{"formula": "amorphous In-Ga-Zn oxide (In:Ga:Zn = 2:3:1)", "case": "14 O atoms (those within 4 Å of the defect) at an O vacancy holding one H (charge +1; as H on metal; the missing O was bonded to 1 In, 1 Ga and 1 Zn; nearest metals In at 1.7 Å, Zn at 2.1 Å, Ga at 2.4 Å, In at 3.2 Å and In at 3.4 Å)", "xc": "r2SCAN meta-GGA", "remark": "not checked against measurements; a learned potential made the glass; includes a lasting rearrangement of the glass; without the cell's charged background, about 0.2 eV higher per unit of positive charge", "average O 1s XPS binding-energy shift (initial-state approximation, referenced to the same atoms without the defect) [eV]": -0.11}
{"formula": "amorphous In-Ga-Zn oxide (In:Ga:Zn = 2:1:1)", "case": "13 O atoms (those within 4 Å of the defect) at an O vacancy holding one H (charge +1; as H on metal; the missing O was bonded to 1 In and 2 Ga; nearest metals Ga at 1.7 Å, Ga at 2.2 Å, In at 2.3 Å, In at 3.0 Å and Zn at 3.4 Å)", "xc": "r2SCAN meta-GGA", "remark": "not checked against measurements; a learned potential made the glass; without the cell's charged background, about 0.2 eV higher per unit of positive charge", "average O 1s XPS binding-energy shift (initial-state approximation, referenced to the same atoms without the defect) [eV]": 0.07}
{"formula": "a-GaZnO (Ga:Zn = 2:1)", "case": "10 O atoms (those within 4 Å of the defect) at interstitial H (charge -1; as H on metal; nearest metals Ga at 1.6 Å, Ga at 2.7 Å, Zn at 3.0 Å, Zn at 3.0 Å and Ga at 3.1 Å)", "xc": "r2SCAN meta-GGA", "remark": "not checked against measurements; a learned potential made the glass; usually not the lowest form at this charge; without the cell's charged background, about 0.2 eV higher per unit of positive charge", "average O 1s XPS binding-energy shift (initial-state approximation, referenced to the same atoms without the defect) [eV]": -0.03}
{"formula": "a-InZnO (In:Zn = 1:3)", "case": "11 O atoms (those within 4 Å of the defect) at an O vacancy (charge +2; the missing O was bonded to 2 In and 2 Zn; nearest metals In at 2.4 Å, In at 2.5 Å, Zn at 2.5 Å, Zn at 2.9 Å and Zn at 2.9 Å)", "xc": "r2SCAN meta-GGA", "remark": "not checked against measurements; a learned potential made the glass; without the cell's charged background, about 0.2 eV higher per unit of positive charge", "average O 1s XPS binding-energy shift (initial-state approximation, referenced to the same atoms without the defect) [eV]": 0.15}
{"formula": "amorphous In-Ga-Zn oxide (In:Ga:Zn = 4:2:3)", "case": "13 O atoms (those within 4 Å of the defect) at an O vacancy (charge 0; the missing O was bonded to 1 In, 1 Ga and 1 Zn; nearest metals Ga at 1.7 Å, Zn at 1.9 Å, In at 2.4 Å, Zn at 3.0 Å and Zn at 3.5 Å)", "xc": "r2SCAN meta-GGA", "remark": "not checked against measurements; a learned potential made the glass", "average O 1s XPS binding-energy shift (initial-state approximation, referenced to the same atoms without the defect) [eV]": 0.03}
{"formula": "a-InGaO (In:Ga = 1:5)", "case": "12 O atoms (those within 4 Å of the defect) at interstitial H (charge -1; as H on metal; nearest metals Ga at 1.7 Å, In at 1.8 Å, Ga at 2.3 Å, In at 2.8 Å and Ga at 3.6 Å)", "xc": "r2SCAN meta-GGA", "remark": "not checked against measurements; a learned potential made the glass; usually not the lowest form at this charge; without the cell's charged background, about 0.2 eV higher per unit of positive charge", "average O 1s XPS binding-energy shift (initial-state approximation, referenced to the same atoms without the defect) [eV]": -0.08}
{"formula": "a-InZnO (In:Zn = 5:1)", "case": "12 O atoms (those within 4 Å of the defect) at an O vacancy (charge +2; the missing O was bonded to 4 In; nearest metals In at 2.3 Å, In at 2.7 Å, In at 2.7 Å, In at 2.8 Å and In at 3.4 Å)", "xc": "r2SCAN meta-GGA", "remark": "not checked against measurements; a learned potential made the glass; without the cell's charged background, about 0.2 eV higher per unit of positive charge", "average O 1s XPS binding-energy shift (initial-state approximation, referenced to the same atoms without the defect) [eV]": 0.22}
{"formula": "a-InZnO (In:Zn = 1:1)", "case": "9 O atoms (those within 4 Å of the defect) at an O vacancy (charge +2; the missing O was bonded to 4 In; nearest metals In at 2.6 Å, In at 2.7 Å, In at 2.7 Å, In at 2.8 Å and Zn at 3.4 Å)", "xc": "r2SCAN meta-GGA", "remark": "not checked against measurements; a learned potential made the glass; includes a lasting rearrangement of the glass; without the cell's charged background, about 0.2 eV higher per unit of positive charge", "average O 1s XPS binding-energy shift (initial-state approximation, referenced to the same atoms without the defect) [eV]": 0.20}